At the HSE level, MgZn2-type Mg2Ba shows a near-Fermi-level density of states (DOS, window half-width ≈ 0.4 eV) of 0.665 states/eV per atom.
At the r²SCAN level, Mg2ZrTi in P4mm shows a mean atomic volume of 21.3 A^3/atom.
According to BEEF-vdW, Si-site Ag (Ag_Si) in Zn2SiO4-II (1 in 8) (remark: doubtful: it includes the strain energy of another functional's geometry) has a ΔE_sub of 11.61 eV.
According to SCAN+rVV10, AlLiS2 in I-42d has a formation energy of -1.54 eV atom⁻¹.